DFT results

r²SCAN+rVV10 on rescaled r²SCAN geometries gives C trapped at a vacancy of Al in TiAl3 (I4/mmm) (the lowest of the inequivalent Al sites) (remark: not checked against measurements) a log₁₀(N$_{vac}$/N$_{host}$) for a trapped C fraction of 0.5 at T = 100 °C of -8.3, a log₁₀(N$_{vac}$/N$_{host}$) for a trapped C fraction of 0.5 at T = 400 °C of -5.0 and a log₁₀(N$_{vac}$/N$_{host}$) for a trapped C fraction of 0.5 at T = 800 °C of -3.5.

PBEsol on rescaled r²SCAN geometries predicts that C trapped at a vacancy of Ti in Ti2N (P42/mnm) (remark: not checked against measurements; the lowest interstitial has a host atom off its site, which may take a high barrier to reach; in the undisturbed crystal it would dissolve less, bind to vacancies much more strongly and perhaps move faster) has a log₁₀(N$_{vac}$/N$_{host}$) for a trapped C fraction of 0.5 at T = 100 °C of -2.9, a log₁₀(N$_{vac}$/N$_{host}$) for a trapped C fraction of 0.5 at T = 400 °C of -1.6 and a log₁₀(N$_{vac}$/N$_{host}$) for a trapped C fraction of 0.5 at T = 800 °C of -1.0.

PBEsol on rescaled r²SCAN geometries predicts that C trapped at a vacancy of Al in RhAl (Pm-3m) (remark: not checked against measurements) has a log₁₀(N$_{vac}$/N$_{host}$) for a trapped C fraction of 0.5 at T = 100 °C of -10.1, a log₁₀(N$_{vac}$/N$_{host}$) for a trapped C fraction of 0.5 at T = 400 °C of -5.9 and a log₁₀(N$_{vac}$/N$_{host}$) for a trapped C fraction of 0.5 at T = 800 °C of -4.1.

r²SCAN predicts that C at a vacancy trap on the Ti sublattice of titanium silicide TiSi (Pnma) (remark: not checked against measurements) has a log₁₀(N$_{vac}$/N$_{host}$) for a trapped C fraction of 0.5 at T = 100 °C of -6.7, a log₁₀(N$_{vac}$/N$_{host}$) for a trapped C fraction of 0.5 at T = 400 °C of -3.7 and a log₁₀(N$_{vac}$/N$_{host}$) for a trapped C fraction of 0.5 at T = 800 °C of -2.4.